Relaxed structures from a DFT study of SiH3CH3 adsorbed on Co/Si-terminated CoSi(100) precovered with 3.2 Me-amd per nm²

They can include metastable forms and reference structures, such as a clean host or a free molecule. Learned potentials proposed many of the starting structures, and made any amorphous part.

A slab (C21Co64H51N10Si65), relaxed in rev-vdW-DF2 with the first 64 atoms held:
211
Lattice="12.4992 0 0 0 12.4992 0 0 0 27.5" pbc="T T F"
Co 0 2.219 6
Co 6.25 2.219 6
Co 3.125 5.344 6
Co 9.374 5.344 6
Co 0 8.469 6
Co 6.25 8.469 6
Co 3.125 11.594 6
Co 9.374 11.594 6
Si 0.983 0 6.055
Si 7.232 0 6.055
Si 4.107 3.125 6.055
Si 10.357 3.125 6.055
Si 0.983 6.25 6.055
Si 7.232 6.25 6.055
Si 4.107 9.374 6.055
Si 10.357 9.374 6.055
Si 4.687 0.58 6.874
Si 10.937 0.58 6.874
Co 2.468 1.562 6.929
Co 8.718 1.562 6.929
Si 1.562 3.704 6.874
Si 7.812 3.704 6.874
Co 5.593 4.687 6.929
Co 11.842 4.687 6.929
Si 4.687 6.829 6.874
Si 10.937 6.829 6.874
Co 2.468 7.812 6.929
Co 8.718 7.812 6.929
Si 1.562 9.954 6.874
Si 7.812 9.954 6.874
Co 5.593 10.937 6.929
Co 11.842 10.937 6.929
Co 4.687 2.468 8.21
Co 10.937 2.468 8.21
Co 1.562 5.593 8.21
Co 7.812 5.593 8.21
Co 4.687 8.718 8.21
Co 10.937 8.718 8.21
Co 1.562 11.842 8.21
Co 7.812 11.842 8.21
Si 0.58 1.562 8.264
Si 6.829 1.562 8.264
Si 3.704 4.687 8.264
Si 9.954 4.687 8.264
Si 0.58 7.812 8.264
Si 6.829 7.812 8.264
Si 3.704 10.937 8.264
Si 9.954 10.937 8.264
Co 5.344 0 9.138
Co 11.594 0 9.138
Si 3.125 0.983 9.084
Si 9.374 0.983 9.084
Co 2.219 3.125 9.138
Co 8.469 3.125 9.138
Si 0 4.107 9.084
Si 6.25 4.107 9.084
Co 5.344 6.25 9.138
Co 11.594 6.25 9.138
Si 3.125 7.232 9.084
Si 9.374 7.232 9.084
Co 2.219 9.374 9.138
Co 8.469 9.374 9.138
Si 0 10.357 9.084
Si 6.25 10.357 9.084
Co 0.016 2.227 10.421
Co 6.267 2.22 10.424
Co 3.138 5.352 10.421
Co 9.394 5.352 10.425
Co 0.017 8.477 10.425
Co 6.263 8.473 10.418
Co 3.143 11.582 10.419
Co 9.384 11.6 10.418
Si 4.115 3.121 10.487
Si 10.365 3.138 10.483
Si 0.977 6.247 10.497
Si 7.239 6.24 10.501
Si 4.111 9.364 10.5
Si 10.356 9.358 10.495
Si 0.99 12.492 10.474
Si 7.226 12.489 10.483
Si 4.708 0.564 11.321
Si 10.97 0.57 11.286
Co 2.484 1.525 11.278
Co 8.717 1.556 11.305
Si 1.563 3.677 11.297
Si 7.837 3.68 11.33
Co 5.625 4.636 11.323
Si 4.694 6.805 11.289
Si 10.946 6.794 11.342
Si 1.595 9.931 11.316
Si 7.817 9.934 11.311
Co 11.839 10.937 11.334
Co 11.85 4.66 11.361
Co 2.474 7.786 11.361
Co 8.731 7.787 11.353
Co 5.597 10.914 11.352
Co 10.977 2.439 12.577
Co 4.749 2.498 12.599
Co 1.593 5.553 12.584
Co 7.87 5.567 12.6
Co 4.716 8.685 12.599
Co 10.976 8.701 12.606
Co 7.817 11.839 12.592
Co 1.601 11.863 12.586
Si 6.821 1.527 12.812
Si 0.593 1.556 12.843
Si 3.731 4.686 12.822
Si 0.602 7.749 12.81
Si 6.863 7.81 12.833
Si 3.718 10.885 12.799
Si 9.966 10.893 12.781
Si 9.974 4.631 12.856
Co 5.375 6.185 13.336
Si 9.445 0.844 13.353
Si 3.195 0.953 13.403
Co 2.249 3.055 13.367
Co 8.506 9.314 13.447
Si 0.093 10.268 13.411
Co 8.52 2.922 13.543
Co 11.618 6.137 13.505
Co 2.231 9.282 13.524
Co 5.315 12.398 13.521
Si 0.101 4.032 13.636
Si 6.423 4.056 13.616
Si 3.198 7.114 13.603
Si 9.409 7.179 13.643
Si 6.3 10.268 13.61
Co 11.596 12.385 13.58
H 11.25 0.512 14.929
H 2.661 4.884 15.435
N 11.824 6.2 15.426
N 2.812 6.967 15.423
H 6.278 8.039 15.378
N 8.762 9.466 15.356
N 5.941 10.099 15.43
H 8.151 11.463 15.444
N 8.412 2.866 15.469
N 6.375 3.921 15.462
N 12.352 3.953 15.478
H 8.974 5.126 15.517
H 4.836 5.281 15.468
N 9.021 7.193 15.467
H 11.322 8.235 15.463
N 2.561 9.252 15.459
H 2.826 11.321 15.544
N 5.407 12.342 15.458
H 5.021 1.886 15.573
H 0.621 2.022 15.562
H 10.405 2.306 15.632
H 9.849 11.195 15.806
Si 12.262 11.91 15.788
H 1.11 0.034 15.922
H 0.442 7.873 16.017
H 12.401 10.414 15.994
C 8.841 10.779 15.959
C 7.367 3.307 16.139
C 12.062 5.109 16.132
C 2.586 5.727 16.137
C 11.903 7.514 16.05
C 2.689 8.118 16.121
C 8.951 8.392 16.095
C 5.947 8.805 16.093
C 5.669 11.229 16.123
C 5.003 1.011 16.229
C 9.492 2.261 16.233
C 0.437 2.861 16.243
C 5.346 4.623 16.191
C 8.871 5.964 16.216
C 2.715 10.477 16.231
H 4.934 8.526 16.416
H 9.275 1.201 16.464
H 3.964 0.894 16.604
H 4.596 3.936 16.624
H 1.577 5.72 16.555
H 1.415 3.135 16.684
H 7.868 5.908 16.674
H 3.602 10.429 16.872
H 1.844 10.668 16.876
H 5.752 5.266 16.993
H 3.29 5.579 16.97
H 9.624 5.838 17.011
H 6.617 8.767 16.962
H 8.622 10.785 17.038
H 5.66 1.197 17.092
H 12.281 2.517 17.056
H 11.559 7.545 17.095
H 9.684 2.789 17.185
C 11.504 12.324 17.51
C 7.285 3.181 17.643
C 12.02 5.051 17.644
C 2.679 8.038 17.631
C 9.136 8.488 17.594
C 5.72 11.233 17.634
H 11.29 0.89 17.667
H 10.595 11.757 17.749
H 10.033 9.084 17.823
H 7.653 2.199 17.969
H 6.258 3.299 18.004
H 11.284 4.292 17.956
H 1.823 7.431 17.966
H 3.587 7.544 18.013
H 6.63 11.76 17.968
H 7.907 3.945 18.14
H 0.486 4.747 18.076
H 11.736 6.007 18.093
H 9.255 7.503 18.056
H 2.594 9.021 18.101
H 8.287 8.987 18.084
H 5.742 10.223 18.055
H 4.862 11.766 18.067
H 12.276 12.03 18.241

A slab (C21Co64H51N10Si65), relaxed in rev-vdW-DF2 with the first 64 atoms held:
211
Lattice="12.4992 0 0 0 12.4992 0 0 0 27.5" pbc="T T F"
Co 0 2.219 6
Co 6.25 2.219 6
Co 3.125 5.344 6
Co 9.374 5.344 6
Co 0 8.469 6
Co 6.25 8.469 6
Co 3.125 11.594 6
Co 9.374 11.594 6
Si 0.983 0 6.055
Si 7.232 0 6.055
Si 4.107 3.125 6.055
Si 10.357 3.125 6.055
Si 0.983 6.25 6.055
Si 7.232 6.25 6.055
Si 4.107 9.374 6.055
Si 10.357 9.374 6.055
Si 4.687 0.58 6.874
Si 10.937 0.58 6.874
Co 2.468 1.562 6.929
Co 8.718 1.562 6.929
Si 1.562 3.704 6.874
Si 7.812 3.704 6.874
Co 5.593 4.687 6.929
Co 11.842 4.687 6.929
Si 4.687 6.829 6.874
Si 10.937 6.829 6.874
Co 2.468 7.812 6.929
Co 8.718 7.812 6.929
Si 1.562 9.954 6.874
Si 7.812 9.954 6.874
Co 5.593 10.937 6.929
Co 11.842 10.937 6.929
Co 4.687 2.468 8.21
Co 10.937 2.468 8.21
Co 1.562 5.593 8.21
Co 7.812 5.593 8.21
Co 4.687 8.718 8.21
Co 10.937 8.718 8.21
Co 1.562 11.842 8.21
Co 7.812 11.842 8.21
Si 0.58 1.562 8.264
Si 6.829 1.562 8.264
Si 3.704 4.687 8.264
Si 9.954 4.687 8.264
Si 0.58 7.812 8.264
Si 6.829 7.812 8.264
Si 3.704 10.937 8.264
Si 9.954 10.937 8.264
Co 5.344 0 9.138
Co 11.594 0 9.138
Si 3.125 0.983 9.084
Si 9.374 0.983 9.084
Co 2.219 3.125 9.138
Co 8.469 3.125 9.138
Si 0 4.107 9.084
Si 6.25 4.107 9.084
Co 5.344 6.25 9.138
Co 11.594 6.25 9.138
Si 3.125 7.232 9.084
Si 9.374 7.232 9.084
Co 2.219 9.374 9.138
Co 8.469 9.374 9.138
Si 0 10.357 9.084
Si 6.25 10.357 9.084
Co 0.006 2.229 10.422
Co 6.267 2.222 10.418
Co 3.146 5.348 10.423
Co 9.393 5.346 10.418
Co 0.011 8.473 10.417
Co 6.274 8.476 10.422
Co 3.146 11.603 10.421
Co 9.384 11.587 10.422
Si 0.981 0.008 10.475
Si 4.108 3.134 10.47
Si 10.36 3.114 10.502
Si 0.988 6.234 10.496
Si 7.237 6.255 10.482
Si 4.124 9.369 10.488
Si 10.345 9.367 10.486
Si 7.241 12.472 10.503
Si 4.729 0.554 11.3
Si 10.94 0.558 11.332
Co 8.742 1.502 11.324
Co 2.451 1.56 11.329
Si 1.566 3.678 11.327
Si 7.83 3.685 11.273
Co 5.59 4.688 11.33
Si 4.716 6.802 11.333
Si 10.948 6.809 11.312
Co 2.494 7.766 11.333
Si 1.583 9.954 11.268
Co 11.834 10.941 11.307
Co 11.857 4.667 11.353
Co 8.72 7.776 11.357
Si 7.829 9.911 11.36
Co 5.618 10.909 11.356
Co 4.714 2.47 12.554
Co 10.964 2.453 12.61
Co 1.611 5.545 12.598
Co 7.848 5.584 12.572
Co 4.734 8.692 12.582
Co 10.947 8.714 12.577
Co 7.852 11.82 12.628
Co 1.613 11.872 12.582
Si 0.598 7.782 12.745
Si 0.552 1.522 12.836
Si 6.852 1.509 12.79
Si 3.704 4.633 12.846
Si 9.999 4.675 12.835
Si 3.75 10.89 12.813
Si 9.943 10.898 12.83
Si 6.829 7.756 12.864
Co 8.46 3.066 13.343
Si 3.229 0.887 13.382
Si 6.353 3.995 13.4
Co 2.18 9.346 13.351
Si 0.071 10.255 13.358
Co 11.662 6.204 13.451
Si 3.234 7.186 13.54
Co 8.518 9.206 13.537
Co 5.357 12.409 13.494
Si 9.503 0.925 13.631
Co 2.245 2.959 13.566
Si 0.036 4.063 13.633
Co 5.331 6.068 13.605
Si 9.454 7.084 13.602
Co 11.611 12.33 13.55
Si 6.334 10.278 13.659
H 1.805 2.366 14.891
H 1.783 9.04 15.16
H 8.73 4.747 15.336
N 12.015 6.383 15.367
N 9.04 6.808 15.407
N 3.135 7.418 15.36
H 11.828 8.465 15.365
N 5.444 12.432 15.42
N 9.449 0.834 15.485
H 7.666 1.898 15.504
H 5.354 2.009 15.491
H 11.967 2.062 15.456
N 12.234 4.099 15.46
N 8.784 9.085 15.473
N 5.92 10.187 15.477
N 11.547 12.366 15.485
N 5.014 6.089 15.556
H 6.273 8.141 15.552
H 3.483 9.513 15.595
H 8.572 11.144 15.604
H 1.084 11.907 15.578
Si 2.772 3.609 15.72
H 4.254 3.676 15.742
C 2.699 8.754 15.755
H 6.611 4.783 15.892
H 2.263 4.988 15.967
C 5.095 1.15 16.12
C 12.2 5.298 16.09
C 9.084 5.508 16.053
C 4.027 6.742 16.135
C 12.089 7.657 16.063
C 8.952 7.945 16.127
C 5.575 11.324 16.12
C 10.5 0.311 16.161
C 8.35 1.43 16.228
C 11.849 2.895 16.156
C 6.006 8.957 16.232
C 8.885 10.311 16.24
C 0.209 11.9 16.242
H 4.008 1.191 16.296
H 10.784 2.938 16.448
H 10.098 5.222 16.354
C 5.919 5.397 16.47
H 0.599 7.834 16.46
H 9.932 10.48 16.543
H 0.07 10.86 16.601
H 5.039 8.718 16.69
H 7.778 0.676 16.797
H 2.36 8.82 16.805
H 8.692 2.217 16.925
H 8.436 5.468 16.936
H 11.398 7.704 16.917
H 12.454 2.679 17.049
H 6.504 6.136 17.048
H 6.745 9.015 17.043
H 0.431 0.043 17.111
H 5.603 1.263 17.094
H 5.393 4.74 17.183
H 8.262 10.314 17.155
H 2.099 1.678 17.318
C 2.439 2.721 17.411
C 12.387 5.381 17.584
C 3.825 6.711 17.63
C 9.062 7.897 17.634
C 5.322 11.321 17.61
C 10.445 0.273 17.671
H 0.844 5.878 17.809
H 4.412 11.892 17.844
H 3.623 5.674 17.942
H 2.966 7.322 17.93
H 9.419 0.113 18.022
H 3.378 2.712 17.989
H 1.698 3.262 18.016
H 9.533 6.969 17.974
H 9.652 8.742 18.012
H 5.205 10.31 18.012
H 10.798 1.222 18.108
H 12.397 4.394 18.054
H 11.593 5.976 18.059
H 8.069 7.956 18.112
H 11.07 11.967 18.073
H 4.711 7.051 18.188
H 6.154 11.802 18.153

A slab (C21Co64H51N10Si65), relaxed in rev-vdW-DF2 with the first 64 atoms held:
211
Lattice="12.4992 0 0 0 12.4992 0 0 0 27.5" pbc="T T F"
Co 0 2.219 6
Co 6.25 2.219 6
Co 3.125 5.344 6
Co 9.374 5.344 6
Co 0 8.469 6
Co 6.25 8.469 6
Co 3.125 11.594 6
Co 9.374 11.594 6
Si 0.983 0 6.055
Si 7.232 0 6.055
Si 4.107 3.125 6.055
Si 10.357 3.125 6.055
Si 0.983 6.25 6.055
Si 7.232 6.25 6.055
Si 4.107 9.374 6.055
Si 10.357 9.374 6.055
Si 4.687 0.58 6.874
Si 10.937 0.58 6.874
Co 2.468 1.562 6.929
Co 8.718 1.562 6.929
Si 1.562 3.704 6.874
Si 7.812 3.704 6.874
Co 5.593 4.687 6.929
Co 11.842 4.687 6.929
Si 4.687 6.829 6.874
Si 10.937 6.829 6.874
Co 2.468 7.812 6.929
Co 8.718 7.812 6.929
Si 1.562 9.954 6.874
Si 7.812 9.954 6.874
Co 5.593 10.937 6.929
Co 11.842 10.937 6.929
Co 4.687 2.468 8.21
Co 10.937 2.468 8.21
Co 1.562 5.593 8.21
Co 7.812 5.593 8.21
Co 4.687 8.718 8.21
Co 10.937 8.718 8.21
Co 1.562 11.842 8.21
Co 7.812 11.842 8.21
Si 0.58 1.562 8.264
Si 6.829 1.562 8.264
Si 3.704 4.687 8.264
Si 9.954 4.687 8.264
Si 0.58 7.812 8.264
Si 6.829 7.812 8.264
Si 3.704 10.937 8.264
Si 9.954 10.937 8.264
Co 5.344 0 9.138
Co 11.594 0 9.138
Si 3.125 0.983 9.084
Si 9.374 0.983 9.084
Co 2.219 3.125 9.138
Co 8.469 3.125 9.138
Si 0 4.107 9.084
Si 6.25 4.107 9.084
Co 5.344 6.25 9.138
Co 11.594 6.25 9.138
Si 3.125 7.232 9.084
Si 9.374 7.232 9.084
Co 2.219 9.374 9.138
Co 8.469 9.374 9.138
Si 0 10.357 9.084
Si 6.25 10.357 9.084
Co 0.015 2.224 10.422
Co 6.273 2.217 10.418
Co 3.137 5.335 10.417
Co 9.389 5.344 10.427
Co 0.01 8.472 10.424
Co 6.265 8.475 10.423
Co 3.141 11.605 10.417
Co 9.395 11.607 10.422
Si 4.11 3.106 10.485
Si 10.357 3.112 10.494
Si 0.979 6.244 10.473
Si 7.241 6.243 10.49
Si 4.109 9.38 10.484
Si 10.359 9.372 10.498
Si 0.982 12.492 10.495
Si 7.237 12.498 10.5
Si 4.707 0.559 11.318
Si 10.959 0.555 11.336
Si 1.596 3.678 11.311
Si 7.837 3.693 11.329
Co 5.606 4.656 11.284
Co 11.839 4.676 11.327
Si 4.694 6.811 11.293
Si 10.954 6.805 11.336
Co 2.479 7.766 11.293
Co 8.74 7.765 11.328
Si 1.562 9.919 11.298
Si 7.816 9.94 11.285
Co 5.607 10.918 11.347
Co 2.481 1.53 11.353
Co 8.734 1.543 11.356
Co 11.855 10.915 11.351
Co 4.725 2.468 12.593
Co 10.967 2.459 12.61
Co 1.596 5.605 12.573
Co 7.858 5.625 12.613
Co 4.725 8.717 12.572
Co 10.971 8.706 12.595
Co 1.607 11.795 12.581
Co 7.861 11.825 12.596
Si 0.61 1.514 12.798
Si 6.854 1.534 12.79
Si 3.72 4.661 12.788
Si 9.948 4.66 12.819
Si 0.576 7.782 12.831
Si 6.847 7.812 12.822
Si 3.735 10.926 12.818
Si 10.001 10.938 12.843
Co 8.477 9.335 13.329
Si 0.107 4.001 13.399
Si 6.306 4.076 13.421
Co 5.328 6.191 13.409
Si 3.215 7.17 13.446
Co 2.247 9.284 13.366
Co 2.251 3.033 13.5
Co 8.464 3.028 13.526
Co 5.398 12.42 13.466
Co 11.659 12.403 13.505
Si 3.182 0.874 13.59
Si 9.445 0.899 13.623
Co 11.612 6.085 13.556
Si 9.512 7.21 13.613
Si 0.091 10.273 13.634
Si 6.317 10.28 13.612
N 2.743 0.716 15.402
N 9.044 0.716 15.435
H 11.446 2.021 15.432
N 2.594 3.013 15.429
H 5.578 8.108 15.422
N 5.862 10.181 15.42
H 3.026 11.148 15.377
H 9.502 11.176 15.412
N 5.645 12.47 15.398
N 11.907 12.479 15.433
N 8.575 2.973 15.464
H 2.912 5.079 15.493
N 11.492 6.128 15.486
N 9.438 7.164 15.459
H 0.274 8.183 15.544
H 7.866 8.514 15.45
N 12.36 10.216 15.479
H 4.913 1.917 15.578
H 8.285 5.032 15.592
H 6.641 1.782 15.718
H 1.021 5.76 15.654
C 5.705 1.29 16.003
C 11.847 1.267 16.123
C 8.749 1.837 16.127
C 2.662 1.869 16.097
C 10.448 6.587 16.148
C 5.419 8.968 16.09
C 5.779 11.361 16.097
C 12.156 11.385 16.135
C 2.767 11.94 16.095
C 9.088 11.923 16.102
C 8.193 4.148 16.232
C 3.001 4.208 16.153
C 0.116 5.605 16.248
C 8.395 7.874 16.177
C 0.242 9.033 16.235
H 4.332 9.004 16.296
H 0.354 1.6 16.419
H 0.017 4.515 16.422
H 8.079 11.584 16.375
H 4.064 4.142 16.454
H 1.783 11.697 16.504
H 7.132 4.086 16.558
H 7.654 7.191 16.631
H 1.244 9.132 16.697
H 3.499 11.925 16.913
H 11.21 1.25 17.022
H 8.804 8.536 16.961
H 5.952 8.78 17.038
H 12.012 8.804 17.028
H 9.716 11.937 17.005
H 5.617 1.289 17.1
H 8.817 4.287 17.131
H 2.403 4.393 17.062
H 0.255 6.111 17.22
H 3.964 6.688 17.253
C 8.596 1.799 17.63
C 2.695 1.862 17.608
C 5.845 11.29 17.607
C 12.202 11.359 17.648
C 10.346 6.48 17.653
H 7.699 2.351 17.944
H 6.718 10.698 17.923
H 8.522 0.777 18.014
H 2.438 0.881 18.02
H 3.696 2.138 17.98
H 1.988 2.601 18.012
H 10.789 5.54 18.004
H 9.302 6.509 17.982
H 0.591 10.826 18.016
H 4.956 10.779 18.011
H 11.326 10.815 18.041
H 9.459 2.284 18.117
H 5.912 12.274 18.08
H 12.204 12.363 18.082
H 10.878 7.304 18.158
C 3.925 6.71 18.353
H 5.337 4.322 18.698
H 2.963 6.28 18.669
H 6.669 6.34 18.674
H 3.95 7.763 18.673
Si 5.359 5.761 19.103
H 5.303 5.816 20.596

A slab (C21Co64H51N10Si65), relaxed in rev-vdW-DF2 with the first 64 atoms held:
211
Lattice="12.4992 0 0 0 12.4992 0 0 0 27.5" pbc="T T F"
Co 0 2.219 6
Co 6.25 2.219 6
Co 3.125 5.344 6
Co 9.374 5.344 6
Co 0 8.469 6
Co 6.25 8.469 6
Co 3.125 11.594 6
Co 9.374 11.594 6
Si 0.983 0 6.055
Si 7.232 0 6.055
Si 4.107 3.125 6.055
Si 10.357 3.125 6.055
Si 0.983 6.25 6.055
Si 7.232 6.25 6.055
Si 4.107 9.374 6.055
Si 10.357 9.374 6.055
Si 4.687 0.58 6.874
Si 10.937 0.58 6.874
Co 2.468 1.562 6.929
Co 8.718 1.562 6.929
Si 1.562 3.704 6.874
Si 7.812 3.704 6.874
Co 5.593 4.687 6.929
Co 11.842 4.687 6.929
Si 4.687 6.829 6.874
Si 10.937 6.829 6.874
Co 2.468 7.812 6.929
Co 8.718 7.812 6.929
Si 1.562 9.954 6.874
Si 7.812 9.954 6.874
Co 5.593 10.937 6.929
Co 11.842 10.937 6.929
Co 4.687 2.468 8.21
Co 10.937 2.468 8.21
Co 1.562 5.593 8.21
Co 7.812 5.593 8.21
Co 4.687 8.718 8.21
Co 10.937 8.718 8.21
Co 1.562 11.842 8.21
Co 7.812 11.842 8.21
Si 0.58 1.562 8.264
Si 6.829 1.562 8.264
Si 3.704 4.687 8.264
Si 9.954 4.687 8.264
Si 0.58 7.812 8.264
Si 6.829 7.812 8.264
Si 3.704 10.937 8.264
Si 9.954 10.937 8.264
Co 5.344 0 9.138
Co 11.594 0 9.138
Si 3.125 0.983 9.084
Si 9.374 0.983 9.084
Co 2.219 3.125 9.138
Co 8.469 3.125 9.138
Si 0 4.107 9.084
Si 6.25 4.107 9.084
Co 5.344 6.25 9.138
Co 11.594 6.25 9.138
Si 3.125 7.232 9.084
Si 9.374 7.232 9.084
Co 2.219 9.374 9.138
Co 8.469 9.374 9.138
Si 0 10.357 9.084
Si 6.25 10.357 9.084
Co 0.015 2.225 10.423
Co 6.272 2.218 10.418
Co 3.138 5.335 10.417
Co 9.389 5.344 10.428
Co 0.01 8.472 10.424
Co 6.264 8.475 10.423
Co 3.141 11.605 10.417
Co 9.394 11.607 10.422
Si 4.11 3.106 10.485
Si 10.357 3.112 10.493
Si 0.979 6.244 10.473
Si 7.241 6.244 10.491
Si 4.109 9.379 10.484
Si 10.359 9.372 10.498
Si 0.982 12.492 10.495
Si 7.237 12.497 10.5
Si 4.707 0.559 11.317
Si 10.958 0.556 11.334
Si 1.597 3.678 11.311
Si 7.836 3.694 11.329
Co 5.606 4.657 11.284
Co 11.84 4.675 11.326
Si 4.694 6.811 11.294
Si 10.954 6.805 11.335
Co 2.479 7.766 11.293
Co 8.741 7.765 11.328
Si 1.561 9.918 11.298
Si 7.816 9.939 11.286
Co 5.607 10.917 11.347
Co 11.854 10.916 11.35
Co 2.482 1.53 11.354
Co 8.733 1.543 11.356
Co 4.725 2.468 12.594
Co 10.966 2.46 12.609
Co 1.597 5.605 12.573
Co 7.859 5.626 12.615
Co 4.725 8.717 12.573
Co 10.972 8.707 12.594
Co 1.605 11.795 12.58
Co 7.859 11.823 12.596
Si 0.609 1.514 12.797
Si 6.854 1.534 12.788
Si 3.72 4.66 12.791
Si 9.949 4.66 12.819
Si 0.577 7.783 12.832
Si 6.846 7.812 12.825
Si 3.734 10.926 12.814
Si 9.999 10.937 12.841
Co 8.477 9.333 13.332
Si 0.108 3.999 13.396
Si 6.306 4.077 13.421
Co 5.328 6.191 13.41
Si 3.215 7.171 13.447
Co 2.244 9.285 13.367
Co 2.25 3.032 13.506
Co 8.463 3.029 13.526
Co 5.398 12.419 13.465
Co 11.655 12.407 13.501
Si 3.185 0.873 13.585
Si 9.441 0.898 13.621
Co 11.617 6.082 13.552
Si 9.518 7.209 13.613
Si 0.088 10.277 13.636
Si 6.315 10.279 13.615
N 2.738 0.699 15.39
N 9.036 0.713 15.433
H 11.407 2.027 15.421
N 2.585 2.998 15.441
H 5.616 8.103 15.432
N 5.849 10.181 15.423
H 3.148 11.152 15.379
H 9.498 11.174 15.409
N 5.643 12.471 15.398
N 11.898 12.492 15.428
N 8.573 2.971 15.466
H 2.973 5.054 15.509
N 11.508 6.119 15.482
N 9.461 7.169 15.46
H 7.917 8.554 15.452
N 12.343 10.227 15.48
H 4.881 1.905 15.627
H 8.293 5.032 15.598
H 1.032 5.724 15.642
H 0.248 8.192 15.552
H 6.618 1.802 15.653
C 5.712 1.292 15.997
C 11.834 1.285 16.108
C 2.642 1.844 16.096
C 8.741 1.833 16.127
C 10.468 6.583 16.146
C 5.448 8.958 16.103
C 5.764 11.362 16.099
C 12.144 11.4 16.133
C 2.776 11.919 16.075
C 9.08 11.92 16.099
C 8.193 4.147 16.235
C 3.019 4.182 16.172
C 0.129 5.585 16.242
C 8.44 7.908 16.18
C 0.219 9.045 16.239
H 4.364 8.963 16.332
H 0.342 1.637 16.377
H 0.016 4.498 16.424
H 1.775 11.608 16.386
H 8.07 11.579 16.367
H 4.076 4.076 16.484
H 7.13 4.089 16.554
H 7.686 7.245 16.641
H 1.22 9.141 16.704
H 11.218 1.267 17.021
H 8.868 8.567 16.956
H 6.004 8.786 17.038
H 11.986 8.822 17.032
H 3.429 11.94 16.956
H 9.704 11.935 17.005
H 5.699 1.293 17.098
H 8.815 4.28 17.136
H 2.417 4.395 17.073
H 0.278 6.096 17.21
H 5.099 6.03 17.374
C 2.642 1.797 17.606
C 8.587 1.79 17.629
C 5.806 11.292 17.609
C 12.196 11.377 17.645
C 10.369 6.471 17.651
H 7.705 2.361 17.947
H 6.705 10.749 17.944
H 8.486 0.768 18.007
H 2.168 0.88 17.974
H 3.669 1.828 18.006
H 2.102 2.655 18.026
H 10.795 5.52 17.995
H 9.326 6.519 17.983
H 4.939 10.731 17.992
H 11.339 10.808 18.044
H 0.603 10.872 18.009
H 9.462 2.249 18.119
H 5.806 12.277 18.085
H 12.171 12.382 18.078
H 10.918 7.282 18.16
C 5.451 6.148 18.41
H 6.54 6.305 18.38
H 4.99 7.056 18.827
H 5.6 3.402 18.861
Si 5.04 4.652 19.463
H 3.564 4.476 19.608
H 5.625 4.799 20.831
